DFT results

Within MS-PBEl, Ta4AlC3 (P63/mmc) is found to have an electronic density of states near the Fermi level (within about 0.4 eV) of 0.294 states/eV per atom.
As at the P position (AsP) in Rh₉La₃P₂ (P3̄m1, trigonal) (1 of 4 replaced) was studied in HSE06 hybrid DFT, where its electronic density of states near the Fermi level (within about 0.4 eV) equals 0.509 states/eV per atom.
Ni at the Co position (NiCo) in Co₂Ta₉S₆ (P6̄2m, hexagonal) (1 of 4 replaced) was studied in r2SCAN meta-GGA, where its electronic density of states near the Fermi level (within about 0.4 eV) equals 0.484 states/eV per atom.
Ta at the Zr position (TaZr) in CoZrSi (Pnma, orthorhombic) (1 of 8 replaced) was studied in HSE12s, where its electronic density of states near the Fermi level (within about 0.4 eV) equals 0.426 states/eV per atom.
Pd at the Al position (PdAl) in B2 AlNi (1 of 16 replaced) was studied in r2SCAN meta-GGA, where its electronic density of states near the Fermi level (within about 0.4 eV) equals 0.443 states/eV per atom.
A neutral Pt self-interstitial (Ptᵢ) in ZnAu₂PtBa₆ (R3, rhombohedral) (30-atom simulation cell) was studied in SOGGA, where its electronic density of states near the Fermi level (within about 0.4 eV) equals 0.727 states/eV per atom.
Au at the Ru position (AuRu) in Ga₃Ru₂Ca (Cmcm, orthorhombic) (1 of 8 replaced) was studied in MS-B86bl, where its electronic density of states near the Fermi level (within about 0.4 eV) equals 0.528 states/eV per atom.
Within HSE06 hybrid DFT, Nb at the Ta position (NbTa) in AlIrTcTa (F4̄3m, cubic) (Nb doping level: 12.5%) is found to have an electronic density of states near the Fermi level (within about 0.4 eV) of 0.016 states/eV per atom.
Within GGA-PBEsol, ScFe2Al4 (I4/mmm) is found to have an electronic density of states near the Fermi level (within about 0.4 eV) of 0.616 states/eV per atom, a DOS spin polarization near E_F of -5.00 % and a largest local magnetic moment (spin contribution) of 1.577 Bohr magnetons.
Pt at the Ni position (PtNi) (site 2 of 5) in Ni₁₂CoRh₃ (P4/mmm, tetragonal) (Pt doping level: 8.33%) was studied in AM05, where its electronic density of states near the Fermi level (within about 0.4 eV) equals 1.592 states/eV per atom, its DOS spin polarization near E_F equals -41.96 %, its total spin moment per cell equals 11.27 Bohr magnetons and its largest local magnetic moment (spin contribution) equals 1.812 Bohr magnetons.
Within GGA-PBEsol, a neutral H interstitial in Ni (Fm-3m) (27-atom cell) is found to have an electronic density of states near the Fermi level (within about 0.4 eV) of 1.477 states/eV per atom, a DOS spin polarization near E_F of -62.85 %, a total spin moment per cell of 15.63 Bohr magnetons and a largest local magnetic moment (spin contribution) of 0.616 Bohr magnetons.
Ti substituting for Hf (6-fold site) in Hf2TaS5Te (P3m1) (1 in 8) was studied in SCAN+rVV10 (remark: doubtful), where its electronic density of states near the Fermi level (within about 0.4 eV) equals 0.360 states/eV per atom.